Relaxed structures from a DFT study of S on C's site at the threading edge (a-type) dislocation in SiC (P63mc)

They can include metastable forms and reference structures, such as a clean host or a free molecule. Learned potentials proposed many of the starting structures, and made any amorphous part.

The defect in the dipole's cell (C239SSi240), relaxed in r2SCAN:
480
Lattice="13.9724 -16.1839 0.0157 16.7774 16.1839 -0.0009 0 0 10.0766" pbc="T T T"
Si 7.489 -5.983 0.006
Si 19.749 -5.718 0.013
Si 3.019 -3.266 0.009
Si 8.905 -3.337 0.009
Si 11.852 -3.201 0.009
Si 14.897 -3.143 0.008
Si 18.035 -3.036 0.011
Si 24.562 -3.033 0.015
Si 21.305 -2.872 0.015
Si 9.944 -0.53 0.008
Si 12.957 -0.45 0.007
Si 16.019 -0.389 0.012
Si 26.503 -0.382 0.017
Si 23.362 -0.289 0.041
Si 4.052 2.12 0.01
Si 7.639 2.098 0.021
Si 19.829 2.529 0.009
Si 22.567 2.51 0.02
Si 15.184 5.014 0.006
Si 24.189 5.039 0.008
Si 18.221 5.061 0.008
Si 21.201 5.161 0.017
Si 19.706 7.701 0.008
Si 22.743 7.666 0.007
Si 21.213 10.24 0.005
Si 18.193 10.348 0.011
Si 12.021 10.423 0.003
Si 13.73 13.137 0
Si 16.835 13.095 0.004
Si 4.812 -0.77 0.077
Si 7.115 -0.805 0.113
Si 19.147 -0.259 0.106
Si 13.318 7.565 0.09
Si 16.86 7.58 0.098
Si 15.144 10.678 0.094
C 14.853 -13.959 1.9
C 13.499 -11.27 1.898
C 16.63 -11.303 1.907
C 10.432 -11.25 1.89
C 8.997 -8.601 1.885
C 12.038 -8.605 1.893
C 15.116 -8.583 1.9
C 18.232 -8.551 1.906
C 21.324 -8.526 1.908
C 7.483 -6.017 1.878
C 10.501 -5.968 1.888
C 13.527 -5.905 1.896
C 16.614 -5.838 1.899
C 19.759 -5.699 1.911
C 22.887 -5.722 1.906
C 5.959 -3.476 1.851
C 8.905 -3.372 1.884
C 3.028 -3.266 1.889
C 11.845 -3.228 1.897
C 14.874 -3.168 1.899
C 24.624 -3.072 1.906
C 18 -3.047 1.906
C 21.368 -2.843 1.901
C 7.298 -0.764 1.937
C 4.681 -0.68 1.927
C 1.848 -0.487 1.875
C 10.023 -0.549 1.886
C 12.946 -0.458 1.89
C 15.929 -0.399 1.893
C 26.569 -0.407 1.9
C 29.611 -0.438 1.898
C 23.54 -0.314 1.898
C 18.861 -0.144 1.914
C 4.108 2.104 1.897
C 7.494 2.057 1.904
C 10.761 2.209 1.892
C 13.867 2.295 1.882
C 25.511 2.312 1.881
C 28.526 2.256 1.892
C 16.839 2.395 1.863
C 19.759 2.513 1.858
C 22.586 2.454 1.88
C 5.815 4.825 1.893
C 8.966 4.89 1.9
C 12.089 4.967 1.89
C 15.153 5.028 1.881
C 24.19 5.014 1.883
C 18.171 5.077 1.879
C 21.187 5.109 1.885
C 22.727 7.636 1.88
C 10.452 7.68 1.891
C 13.542 7.686 1.912
C 16.631 7.698 1.911
C 19.663 7.678 1.882
C 21.204 10.209 1.877
C 18.187 10.327 1.884
C 12.051 10.392 1.885
C 15.144 10.393 1.911
C 16.83 13.039 1.889
C 13.771 13.071 1.887
Si 13.219 -14.847 2.528
Si 11.923 -12.156 2.525
Si 15.021 -12.174 2.524
Si 10.502 -9.495 2.525
Si 13.567 -9.489 2.526
Si 16.671 -9.48 2.526
Si 19.78 -9.494 2.525
Si 9.002 -6.869 2.525
Si 5.954 -6.834 2.525
Si 12.031 -6.839 2.525
Si 15.095 -6.779 2.526
Si 18.215 -6.688 2.527
Si 21.315 -6.648 2.529
Si 4.456 -4.255 2.517
Si 7.456 -4.302 2.517
Si 10.421 -4.219 2.523
Si 13.409 -4.12 2.525
Si 16.506 -4.025 2.527
Si 26.127 -3.991 2.535
Si 22.934 -3.855 2.545
Si 19.723 -3.781 2.54
Si 5.98 -1.773 2.512
Si 8.726 -1.629 2.521
Si 3.199 -1.499 2.535
Si 11.56 -1.443 2.522
Si 14.536 -1.379 2.52
Si 17.62 -1.253 2.53
Si 24.936 -1.291 2.537
Si 28.02 -1.325 2.533
Si 5.71 0.983 2.472
Si 9.273 1.167 2.505
Si 2.377 1.266 2.506
Si 12.43 1.31 2.513
Si 15.469 1.375 2.512
Si 23.949 1.445 2.521
Si 26.934 1.364 2.528
Si 18.388 1.518 2.5
Si 4.207 3.924 2.501
Si 7.408 3.897 2.5
Si 10.573 4.007 2.511
Si 13.673 4.072 2.514
Si 16.704 4.134 2.513
Si 25.652 4.069 2.522
Si 19.707 4.211 2.528
Si 22.656 4.169 2.532
Si 8.904 6.729 2.516
Si 24.236 6.742 2.524
Si 11.988 6.756 2.536
Si 15.098 6.779 2.516
Si 18.172 6.795 2.542
Si 21.198 6.813 2.529
Si 19.681 9.401 2.525
Si 10.453 9.515 2.518
Si 13.563 9.495 2.515
Si 16.663 9.474 2.519
Si 18.28 12.085 2.525
Si 15.264 12.192 2.54
Si 17.079 14.824 2.519
Si 21.795 -0.94 2.613
Si 21.133 1.469 2.588
C 5.958 -1.863 4.329
C 13.264 -14.86 4.427
C 11.944 -12.167 4.421
C 15.038 -12.181 4.424
C 10.508 -9.504 4.416
C 13.575 -9.497 4.422
C 16.677 -9.486 4.428
C 19.788 -9.511 4.434
C 9.002 -6.878 4.408
C 12.028 -6.852 4.417
C 5.945 -6.839 4.404
C 15.091 -6.787 4.426
C 18.216 -6.702 4.434
C 21.324 -6.674 4.436
C 4.445 -4.283 4.389
C 7.454 -4.332 4.393
C 10.416 -4.244 4.406
C 13.386 -4.134 4.42
C 16.487 -4.033 4.431
C 26.167 -4.012 4.435
C 19.729 -3.808 4.444
C 8.755 -1.707 4.401
C 3.238 -1.524 4.409
C 11.523 -1.468 4.416
C 14.499 -1.397 4.416
C 17.581 -1.27 4.418
C 24.98 -1.304 4.429
C 28.067 -1.35 4.427
C 21.91 -1.231 4.407
C 5.652 1.061 4.416
C 9.248 1.171 4.422
C 2.411 1.264 4.417
C 12.373 1.307 4.418
C 15.401 1.37 4.414
C 23.974 1.418 4.41
C 26.977 1.35 4.421
C 18.304 1.576 4.394
C 21.088 1.64 4.397
C 4.212 3.931 4.411
C 7.404 3.871 4.414
C 10.567 4.003 4.414
C 13.654 4.071 4.413
C 25.666 4.057 4.416
C 16.67 4.153 4.409
C 22.668 4.193 4.408
C 19.661 4.277 4.402
C 8.912 6.714 4.418
C 24.239 6.747 4.409
C 12.01 6.755 4.417
C 15.091 6.799 4.401
C 18.135 6.824 4.407
C 21.185 6.826 4.405
C 19.665 9.395 4.403
C 10.485 9.481 4.421
C 13.593 9.477 4.404
C 16.648 9.465 4.399
C 18.289 12.068 4.404
C 15.288 12.159 4.413
C 17.124 14.797 4.413
C 22.983 -3.948 4.451
Si 14.877 -13.963 5.047
Si 10.438 -11.265 5.045
Si 13.509 -11.278 5.044
Si 16.634 -11.305 5.04
Si 9 -8.612 5.045
Si 12.04 -8.616 5.045
Si 15.117 -8.587 5.044
Si 18.232 -8.556 5.044
Si 21.32 -8.533 5.045
Si 7.483 -6.037 5.043
Si 10.498 -5.986 5.045
Si 13.519 -5.913 5.044
Si 16.609 -5.836 5.046
Si 22.902 -5.75 5.047
Si 19.758 -5.701 5.041
Si 5.958 -3.522 5.047
Si 8.899 -3.429 5.049
Si 3.056 -3.277 5.035
Si 11.823 -3.245 5.043
Si 14.851 -3.172 5.042
Si 24.633 -3.066 5.046
Si 17.993 -3.03 5.045
Si 21.431 -2.881 5.046
Si 4.797 -0.693 5.002
Si 12.905 -0.478 5.046
Si 15.922 -0.405 5.039
Si 26.59 -0.415 5.045
Si 23.463 -0.341 5.023
Si 18.953 -0.098 4.964
Si 7.49 2.015 5.038
Si 4.107 2.12 5.022
Si 10.742 2.198 5.036
Si 28.547 2.245 5.047
Si 13.84 2.267 5.039
Si 25.506 2.283 5.046
Si 16.807 2.378 5.047
Si 22.562 2.423 5.026
Si 19.72 2.534 5.031
Si 5.814 4.815 5.03
Si 8.957 4.866 5.026
Si 12.081 4.944 5.032
Si 15.143 5.011 5.032
Si 24.194 5.003 5.044
Si 18.154 5.078 5.04
Si 21.183 5.091 5.034
Si 22.727 7.623 5.042
Si 10.45 7.664 5.031
Si 13.541 7.677 4.991
Si 16.63 7.695 4.994
Si 19.668 7.669 5.04
Si 21.206 10.195 5.041
Si 18.198 10.323 5.034
Si 12.057 10.39 5.03
Si 15.152 10.394 4.992
Si 16.863 13.039 5.037
Si 13.792 13.076 5.034
Si 7.275 -1.031 5.1
Si 9.962 -0.569 5.063
Si 1.922 -0.493 5.057
Si 29.659 -0.442 5.054
C 14.869 -13.961 6.941
C 13.505 -11.267 6.934
C 16.628 -11.3 6.936
C 10.441 -11.247 6.93
C 9.007 -8.583 6.925
C 12.04 -8.597 6.931
C 15.116 -8.581 6.937
C 18.233 -8.565 6.943
C 21.328 -8.539 6.944
C 7.485 -6.003 6.918
C 10.495 -5.949 6.926
C 13.52 -5.896 6.934
C 16.613 -5.841 6.943
C 19.752 -5.726 6.944
C 5.954 -3.5 6.908
C 8.87 -3.354 6.915
C 3.043 -3.279 6.906
C 11.813 -3.22 6.927
C 14.858 -3.162 6.934
C 18 -3.061 6.945
C 24.604 -3.06 6.947
C 5.135 -0.781 6.876
C 6.773 -0.809 6.889
C 9.801 -0.551 6.94
C 2.041 -0.502 6.939
C 12.865 -0.466 6.932
C 15.904 -0.41 6.925
C 26.609 -0.414 6.936
C 29.686 -0.444 6.941
C 18.942 -0.303 6.863
C 23.562 -0.336 6.915
C 4.108 2.121 6.926
C 7.579 2.091 6.935
C 10.785 2.227 6.932
C 13.867 2.293 6.929
C 25.521 2.302 6.932
C 28.545 2.251 6.935
C 16.858 2.363 6.93
C 22.63 2.536 6.898
C 19.739 2.574 6.905
C 5.827 4.805 6.931
C 8.986 4.903 6.922
C 12.099 4.981 6.924
C 15.159 5.032 6.927
C 24.209 5.048 6.923
C 18.161 5.11 6.919
C 21.185 5.161 6.905
C 10.461 7.684 6.928
C 13.545 7.694 6.892
C 16.632 7.712 6.889
C 19.654 7.7 6.916
C 22.728 7.662 6.918
C 21.199 10.219 6.915
C 18.184 10.335 6.921
C 12.056 10.399 6.933
C 15.146 10.408 6.891
C 16.852 13.041 6.92
C 13.783 13.075 6.925
C 22.881 -5.731 6.951
C 21.319 -2.865 6.959
Si 15.094 8.612 7.257
Si 4.586 -2.489 7.546
Si 17.316 0.58 7.549
Si 22.329 0.837 7.55
Si 20.116 0.88 7.547
Si 10.506 5.86 7.55
Si 13.605 5.897 7.539
Si 16.651 5.949 7.544
Si 11.997 8.603 7.538
Si 18.163 8.588 7.543
Si 13.622 11.307 7.538
Si 16.716 11.281 7.54
Si 16.522 -13.101 7.569
Si 13.356 -13.042 7.567
Si 11.988 -10.368 7.565
Si 15.081 -10.382 7.565
Si 18.225 -10.418 7.566
Si 8.962 -10.321 7.566
Si 7.494 -7.72 7.564
Si 10.522 -7.706 7.565
Si 13.566 -7.686 7.565
Si 16.659 -7.658 7.565
Si 19.769 -7.59 7.564
Si 22.86 -7.572 7.567
Si 5.963 -5.184 7.564
Si 8.965 -5.1 7.568
Si 11.968 -5.005 7.563
Si 15.023 -4.959 7.564
Si 18.133 -4.868 7.564
Si 24.476 -4.849 7.566
Si 21.307 -4.745 7.568
Si 7.346 -2.548 7.57
Si 10.247 -2.334 7.564
Si 13.258 -2.257 7.561
Si 16.332 -2.193 7.561
Si 26.245 -2.176 7.563
Si 23.068 -2.068 7.57
Si 19.51 -2.041 7.551
Si 3.764 0.349 7.566
Si 8.089 0.337 7.585
Si 11.232 0.445 7.567
Si 0.565 0.456 7.56
Si 14.299 0.504 7.563
Si 25.154 0.54 7.564
Si 28.208 0.488 7.569
Si 5.836 2.935 7.568
Si 9.117 3.091 7.556
Si 12.273 3.178 7.555
Si 15.321 3.238 7.561
Si 27.069 3.173 7.565
Si 24.122 3.313 7.564
Si 18.258 3.364 7.563
Si 21.196 3.457 7.557
Si 7.379 5.785 7.551
Si 22.718 5.942 7.564
Si 19.67 5.974 7.56
Si 21.202 8.503 7.558
Si 19.74 11.162 7.556
Si 18.434 13.915 7.553
Si 15.382 13.977 7.551
C 8.952 -10.312 9.449
C 7.496 -7.701 9.444
C 5.964 -5.151 9.436
C 8.979 -5.081 9.45
C 4.527 -2.477 9.429
C 7.401 -2.505 9.435
C 3.575 0.375 9.435
C 8.281 0.378 9.441
C 11.334 0.471 9.448
C 17.435 0.605 9.436
C 22.043 0.838 9.444
C 20.41 0.864 9.44
C 15.355 3.27 9.442
C 24.093 3.319 9.437
C 18.302 3.362 9.428
C 21.202 3.507 9.424
C 13.607 5.9 9.445
C 16.671 5.939 9.44
C 19.671 5.998 9.442
C 22.721 5.966 9.441
C 21.213 8.523 9.44
C 11.98 8.607 9.449
S 15.092 8.621 9.448
C 18.174 8.599 9.443
C 19.719 11.166 9.446
C 13.601 11.327 9.446
C 16.711 11.306 9.447
C 18.39 13.929 9.445
C 15.34 13.981 9.449
C 14.444 -15.717 9.459
C 16.495 -13.094 9.472
C 13.324 -13.032 9.462
C 11.978 -10.358 9.457
C 15.072 -10.376 9.466
C 18.226 -10.422 9.472
C 10.523 -7.696 9.453
C 13.567 -7.676 9.461
C 16.662 -7.656 9.467
C 19.768 -7.587 9.472
C 22.856 -7.57 9.472
C 11.981 -4.988 9.458
C 15.038 -4.948 9.462
C 18.143 -4.865 9.468
C 24.474 -4.851 9.468
C 21.309 -4.756 9.476
C 10.294 -2.308 9.453
C 13.303 -2.238 9.459
C 16.376 -2.181 9.464
C 26.202 -2.166 9.465
C 23.029 -2.079 9.475
C 19.564 -2.05 9.483
C 14.379 0.531 9.452
C 28.136 0.498 9.46
C 25.044 0.561 9.457
C 5.84 2.893 9.466
C 9.148 3.11 9.464
C 12.306 3.195 9.452
C 27.04 3.189 9.451
C 7.381 5.785 9.459
C 10.518 5.873 9.457
Si 14.819 -13.949 10.086
Si 13.484 -11.258 10.084
Si 16.611 -11.292 10.087
Si 10.42 -11.238 10.083
Si 9.001 -8.579 10.084
Si 12.036 -8.589 10.083
Si 15.112 -8.572 10.083
Si 18.228 -8.557 10.084
Si 21.311 -8.528 10.087
Si 10.505 -5.942 10.083
Si 13.533 -5.883 10.083
Si 16.623 -5.826 10.082
Si 22.863 -5.711 10.088
Si 5.959 -3.435 10.066
Si 1.918 -0.478 10.07
Si 29.603 -0.418 10.089
Si 10.835 2.227 10.078
Si 13.931 2.293 10.075
Si 25.465 2.319 10.081
Si 28.493 2.266 10.084
Si 16.934 2.355 10.069
Si 5.821 4.806 10.07
Si 8.989 4.911 10.077
Si 12.092 4.954 10.075
Si 10.414 7.688 10.073

The defect in the dipole's cell (C239SSi240, charge +1, net moment 1 μB), relaxed in r2SCAN:
480
Lattice="13.9724 -16.1839 0.0157 16.7774 16.1839 -0.0009 0 0 10.0766" pbc="T T T"
Si 19.745 -5.744 0.012
Si 3.006 -3.275 0.006
Si 8.898 -3.33 0.01
Si 11.846 -3.198 0.008
Si 9.939 -0.522 0.007
Si 26.514 -0.401 0.017
Si 19.135 -0.258 0.03
Si 23.364 -0.281 0.014
Si 4.054 2.108 0.013
Si 7.65 2.1 0.024
Si 10.848 2.245 0.003
Si 9.011 4.916 0.002
Si 21.189 5.187 0.007
Si 16.812 13.042 0.001
Si 4.801 -0.776 0.078
Si 7.106 -0.801 0.111
C 5.954 -3.477 1.849
C 18.821 -0.147 1.84
C 19.743 2.543 1.842
C 14.853 -13.966 1.901
C 13.503 -11.274 1.899
C 16.634 -11.312 1.909
C 10.439 -11.245 1.89
C 9.002 -8.592 1.883
C 12.041 -8.603 1.893
C 15.118 -8.59 1.901
C 18.235 -8.563 1.907
C 21.332 -8.532 1.91
C 7.482 -6.012 1.876
C 10.501 -5.96 1.887
C 13.527 -5.905 1.896
C 16.611 -5.85 1.9
C 19.755 -5.716 1.911
C 22.885 -5.725 1.908
C 8.9 -3.36 1.886
C 3.019 -3.271 1.887
C 11.845 -3.223 1.897
C 14.875 -3.168 1.899
C 17.998 -3.065 1.905
C 24.612 -3.069 1.906
C 21.357 -2.851 1.893
C 7.282 -0.752 1.94
C 4.67 -0.687 1.927
C 1.835 -0.496 1.876
C 10.023 -0.541 1.886
C 12.955 -0.455 1.89
C 15.948 -0.395 1.892
C 26.543 -0.41 1.905
C 29.595 -0.444 1.899
C 23.481 -0.303 1.909
C 4.115 2.094 1.898
C 7.513 2.061 1.905
C 10.777 2.218 1.894
C 13.877 2.299 1.883
C 25.516 2.318 1.881
C 28.527 2.253 1.894
C 16.844 2.399 1.862
C 22.614 2.49 1.853
C 5.824 4.818 1.894
C 8.979 4.893 1.902
C 12.102 4.98 1.891
C 15.158 5.037 1.881
C 24.202 5.031 1.877
C 18.164 5.095 1.872
C 21.186 5.122 1.877
C 22.724 7.643 1.877
C 10.465 7.685 1.893
C 13.562 7.701 1.887
C 16.613 7.712 1.881
C 19.652 7.684 1.877
C 21.198 10.21 1.873
C 18.176 10.325 1.882
C 12.053 10.392 1.888
C 15.137 10.375 1.885
C 16.816 13.028 1.887
C 13.763 13.062 1.888
Si 21.66 -0.896 2.351
Si 13.222 -14.859 2.528
Si 11.929 -12.157 2.526
Si 15.025 -12.184 2.525
Si 10.504 -9.486 2.525
Si 13.567 -9.494 2.527
Si 16.671 -9.495 2.527
Si 19.79 -9.508 2.526
Si 8.999 -6.858 2.523
Si 5.945 -6.824 2.521
Si 12.026 -6.836 2.525
Si 15.088 -6.791 2.526
Si 18.207 -6.714 2.527
Si 21.321 -6.67 2.528
Si 4.446 -4.256 2.515
Si 7.45 -4.297 2.516
Si 10.414 -4.21 2.523
Si 13.4 -4.122 2.525
Si 16.49 -4.048 2.525
Si 26.136 -4.005 2.53
Si 22.944 -3.878 2.523
Si 19.702 -3.835 2.526
Si 5.968 -1.779 2.512
Si 8.716 -1.615 2.523
Si 3.187 -1.51 2.534
Si 11.556 -1.438 2.521
Si 14.531 -1.38 2.516
Si 17.601 -1.288 2.509
Si 24.918 -1.295 2.52
Si 28.012 -1.346 2.529
Si 5.732 0.961 2.469
Si 9.286 1.183 2.506
Si 2.38 1.252 2.506
Si 12.434 1.322 2.513
Si 15.463 1.39 2.508
Si 26.943 1.364 2.525
Si 18.381 1.542 2.482
Si 23.962 1.47 2.507
Si 4.216 3.911 2.502
Si 7.424 3.897 2.502
Si 10.594 4.023 2.511
Si 13.681 4.092 2.513
Si 25.662 4.087 2.52
Si 16.699 4.162 2.507
Si 22.667 4.22 2.523
Si 19.689 4.259 2.518
Si 8.928 6.728 2.516
Si 12.034 6.784 2.516
Si 15.101 6.81 2.516
Si 18.132 6.833 2.516
Si 21.182 6.838 2.521
Si 24.237 6.766 2.521
Si 19.665 9.408 2.52
Si 10.474 9.509 2.515
Si 13.586 9.485 2.516
Si 16.641 9.467 2.518
Si 15.258 12.145 2.518
Si 18.266 12.073 2.521
Si 17.066 14.802 2.516
Si 21.153 1.654 2.577
C 5.952 -1.867 4.328
C 13.268 -14.865 4.427
C 11.95 -12.165 4.422
C 15.041 -12.188 4.425
C 10.512 -9.494 4.415
C 13.575 -9.5 4.422
C 16.675 -9.5 4.429
C 19.792 -9.522 4.436
C 9.003 -6.868 4.406
C 5.942 -6.831 4.401
C 12.026 -6.848 4.416
C 15.085 -6.797 4.426
C 18.203 -6.732 4.434
C 21.321 -6.689 4.437
C 4.439 -4.283 4.387
C 7.451 -4.327 4.391
C 10.411 -4.236 4.406
C 13.381 -4.136 4.419
C 16.476 -4.054 4.43
C 26.149 -4.007 4.433
C 19.693 -3.882 4.441
C 22.956 -3.93 4.442
C 8.744 -1.693 4.402
C 3.23 -1.532 4.407
C 11.517 -1.465 4.415
C 14.488 -1.405 4.412
C 28.059 -1.359 4.424
C 17.574 -1.32 4.4
C 24.957 -1.308 4.417
C 5.668 1.05 4.416
C 9.26 1.18 4.423
C 2.415 1.256 4.417
C 12.384 1.31 4.418
C 15.413 1.376 4.412
C 26.988 1.356 4.422
C 24.016 1.48 4.406
C 18.33 1.551 4.392
C 21.168 1.71 4.353
C 4.218 3.92 4.412
C 7.414 3.869 4.416
C 10.58 4.01 4.415
C 13.661 4.076 4.413
C 25.68 4.081 4.415
C 16.68 4.15 4.405
C 22.688 4.235 4.4
C 19.665 4.267 4.396
C 8.923 6.711 4.419
C 12.029 6.771 4.416
C 15.094 6.801 4.41
C 18.121 6.832 4.401
C 21.178 6.836 4.398
C 24.243 6.769 4.405
C 19.66 9.4 4.397
C 10.479 9.489 4.42
C 13.59 9.48 4.414
C 16.643 9.462 4.406
C 15.278 12.137 4.41
C 18.282 12.065 4.4
C 17.115 14.786 4.412
S 21.474 -1.003 4.556
Si 14.886 -13.972 5.049
Si 13.518 -11.281 5.046
Si 16.639 -11.32 5.042
Si 10.455 -11.248 5.047
Si 9.004 -8.595 5.044
Si 12.043 -8.611 5.045
Si 15.117 -8.599 5.045
Si 18.23 -8.587 5.047
Si 21.331 -8.559 5.049
Si 7.478 -6.029 5.042
Si 10.495 -5.976 5.044
Si 13.514 -5.917 5.045
Si 16.598 -5.863 5.048
Si 19.739 -5.778 5.048
Si 5.949 -3.523 5.047
Si 8.889 -3.418 5.049
Si 3.044 -3.286 5.035
Si 11.813 -3.24 5.043
Si 14.837 -3.182 5.045
Si 4.785 -0.706 5.003
Si 12.884 -0.467 5.048
Si 15.851 -0.383 5.049
Si 7.498 2.016 5.039
Si 4.115 2.107 5.023
Si 10.748 2.211 5.039
Si 13.835 2.289 5.041
Si 16.805 2.402 5.047
Si 19.755 2.534 5.027
Si 22.607 2.497 5.026
Si 5.821 4.801 5.032
Si 8.969 4.864 5.028
Si 12.09 4.965 5.034
Si 15.145 5.028 5.036
Si 24.212 5.039 5.043
Si 18.153 5.099 5.037
Si 21.182 5.114 5.028
Si 22.72 7.637 5.039
Si 10.468 7.66 5.034
Si 13.563 7.692 5.036
Si 16.613 7.709 5.036
Si 19.65 7.679 5.036
Si 21.195 10.197 5.039
Si 18.186 10.319 5.035
Si 12.066 10.382 5.037
Si 15.151 10.369 5.037
Si 16.85 13.02 5.037
Si 13.799 13.056 5.036
Si 22.904 -5.779 5.051
Si 17.968 -3.085 5.055
Si 21.348 -3.138 5.102
Si 24.639 -3.079 5.059
Si 7.257 -1.016 5.097
Si 9.951 -0.559 5.065
Si 1.915 -0.505 5.058
Si 29.665 -0.45 5.056
Si 26.629 -0.403 5.054
Si 23.69 -0.193 5.1
Si 18.671 -0.088 5.102
Si 28.568 2.248 5.05
Si 25.56 2.33 5.055
C 14.872 -13.967 6.943
C 13.509 -11.269 6.935
C 16.631 -11.309 6.937
C 10.447 -11.24 6.932
C 9.009 -8.574 6.923
C 12.042 -8.593 6.931
C 15.117 -8.588 6.938
C 18.233 -8.581 6.946
C 21.333 -8.549 6.948
C 7.484 -5.998 6.916
C 10.494 -5.944 6.925
C 13.519 -5.897 6.934
C 16.609 -5.852 6.944
C 19.746 -5.752 6.949
C 5.95 -3.499 6.907
C 3.038 -3.282 6.904
C 8.866 -3.348 6.915
C 11.81 -3.217 6.927
C 14.854 -3.166 6.934
C 17.991 -3.079 6.944
C 24.6 -3.063 6.948
C 5.128 -0.785 6.876
C 6.766 -0.808 6.891
C 2.037 -0.51 6.939
C 9.799 -0.546 6.942
C 12.861 -0.464 6.933
C 29.683 -0.45 6.942
C 15.898 -0.41 6.927
C 26.608 -0.413 6.94
C 18.931 -0.31 6.892
C 23.57 -0.32 6.929
C 4.112 2.113 6.927
C 7.585 2.091 6.937
C 10.794 2.231 6.934
C 13.874 2.296 6.931
C 25.533 2.316 6.936
C 28.551 2.252 6.938
C 16.865 2.369 6.926
C 19.746 2.576 6.894
C 22.641 2.554 6.893
C 5.832 4.796 6.933
C 8.995 4.902 6.924
C 12.109 4.987 6.926
C 15.165 5.035 6.923
C 18.161 5.116 6.914
C 24.215 5.063 6.92
C 21.185 5.172 6.898
C 10.47 7.684 6.929
C 13.567 7.706 6.926
C 16.614 7.725 6.919
C 19.648 7.708 6.911
C 22.725 7.67 6.914
C 21.195 10.221 6.912
C 18.181 10.336 6.915
C 12.053 10.399 6.93
C 15.145 10.385 6.923
C 16.846 13.032 6.919
C 13.779 13.068 6.924
C 22.879 -5.738 6.952
C 21.302 -2.905 6.97
Si 4.576 -2.495 7.546
Si 20.114 0.896 7.538
Si 22.335 0.864 7.545
Si 21.198 3.481 7.548
Si 16.527 -13.112 7.571
Si 13.366 -13.045 7.57
Si 11.997 -10.363 7.567
Si 15.086 -10.39 7.567
Si 18.23 -10.435 7.569
Si 8.971 -10.307 7.566
Si 7.49 -7.711 7.563
Si 10.523 -7.699 7.565
Si 13.568 -7.689 7.565
Si 16.659 -7.676 7.567
Si 19.773 -7.622 7.571
Si 5.955 -5.183 7.563
Si 8.96 -5.094 7.567
Si 11.964 -5.002 7.564
Si 15.018 -4.967 7.565
Si 18.125 -4.897 7.567
Si 24.49 -4.868 7.571
Si 21.306 -4.802 7.589
Si 7.337 -2.545 7.57
Si 10.24 -2.328 7.565
Si 13.247 -2.254 7.563
Si 16.316 -2.2 7.564
Si 26.263 -2.188 7.571
Si 19.491 -2.08 7.556
Si 23.083 -2.087 7.567
Si 3.757 0.34 7.568
Si 8.082 0.337 7.587
Si 0.567 0.447 7.562
Si 11.224 0.455 7.57
Si 14.278 0.519 7.568
Si 28.224 0.487 7.574
Si 17.27 0.613 7.572
Si 25.191 0.562 7.586
Si 5.841 2.925 7.57
Si 9.124 3.093 7.558
Si 12.275 3.196 7.56
Si 27.089 3.186 7.571
Si 15.315 3.263 7.562
Si 24.137 3.337 7.562
Si 18.258 3.389 7.556
Si 7.389 5.771 7.555
Si 10.521 5.862 7.555
Si 13.614 5.92 7.556
Si 16.645 5.974 7.557
Si 19.662 5.993 7.557
Si 22.718 5.959 7.56
Si 21.189 8.51 7.558
Si 8.905 8.59 7.557
Si 12.022 8.598 7.555
Si 15.099 8.613 7.556
Si 18.143 8.592 7.556
Si 19.727 11.158 7.556
Si 13.636 11.286 7.555
Si 16.704 11.262 7.555
Si 18.423 13.901 7.556
Si 15.384 13.961 7.555
C 8.959 -10.305 9.447
C 7.493 -7.697 9.442
C 5.96 -5.152 9.434
C 8.978 -5.076 9.45
C 4.519 -2.48 9.428
C 7.396 -2.502 9.437
C 3.565 0.369 9.435
C 8.281 0.378 9.443
C 17.429 0.61 9.439
C 20.407 0.88 9.424
C 22.042 0.853 9.432
C 15.36 3.276 9.443
C 24.105 3.329 9.431
C 18.297 3.386 9.422
C 21.203 3.521 9.414
C 13.628 5.932 9.45
C 16.658 5.977 9.442
C 19.666 6.008 9.435
C 22.722 5.972 9.437
C 21.195 8.521 9.439
C 15.097 8.62 9.448
C 18.14 8.599 9.443
C 19.713 11.164 9.445
C 16.686 11.272 9.449
C 18.371 13.913 9.447
C 15.332 13.969 9.45
C 14.436 -15.724 9.461
C 16.497 -13.101 9.474
C 13.327 -13.036 9.464
C 11.983 -10.356 9.458
C 15.076 -10.381 9.467
C 18.231 -10.431 9.475
C 10.525 -7.691 9.453
C 13.571 -7.677 9.462
C 16.665 -7.665 9.468
C 19.774 -7.6 9.476
C 22.876 -7.577 9.476
C 11.982 -4.985 9.458
C 15.039 -4.95 9.463
C 18.142 -4.876 9.469
C 24.473 -4.853 9.47
C 21.307 -4.773 9.486
C 10.293 -2.302 9.454
C 13.304 -2.236 9.459
C 16.376 -2.182 9.464
C 26.208 -2.181 9.469
C 19.559 -2.061 9.471
C 23.023 -2.076 9.467
C 11.338 0.478 9.451
C 14.381 0.533 9.455
C 28.132 0.493 9.465
C 25.045 0.56 9.47
C 5.846 2.887 9.468
C 9.159 3.112 9.465
C 12.318 3.212 9.456
C 27.048 3.192 9.454
C 7.391 5.78 9.462
C 10.532 5.877 9.459
C 12.019 8.609 9.454
C 13.616 11.296 9.451
Si 14.822 -13.961 10.088
Si 13.489 -11.262 10.086
Si 16.615 -11.304 10.088
Si 10.427 -11.23 10.083
Si 9 -8.568 10.082
Si 12.037 -8.586 10.083
Si 15.112 -8.58 10.084
Si 18.232 -8.574 10.086
Si 21.333 -8.54 10.089
Si 7.483 -5.977 10.081
Si 10.501 -5.936 10.083
Si 13.528 -5.886 10.082
Si 16.617 -5.841 10.081
Si 22.881 -5.733 10.088
Si 5.95 -3.436 10.064
Si 14.887 -3.148 10.082
Si 18.023 -3.055 10.079
Si 24.576 -3.049 10.083
Si 21.305 -2.899 10.065
Si 1.906 -0.498 10.07
Si 12.951 -0.445 10.082
Si 16.005 -0.386 10.081
Si 29.602 -0.44 10.09
Si 13.93 2.312 10.075
Si 25.478 2.331 10.081
Si 28.501 2.261 10.086
Si 16.926 2.386 10.063
Si 22.575 2.537 10.068
Si 19.818 2.56 10.061
Si 5.832 4.795 10.072
Si 12.13 5 10.075
Si 15.186 5.048 10.072
Si 18.187 5.116 10.073
Si 24.193 5.058 10.078
Si 10.476 7.693 10.073
Si 13.572 7.715 10.073
Si 16.621 7.728 10.075
Si 19.653 7.72 10.077
Si 22.728 7.68 10.078
Si 21.2 10.241 10.078
Si 18.172 10.339 10.077
Si 12.047 10.407 10.071
Si 15.137 10.391 10.074
Si 13.749 13.077 10.074
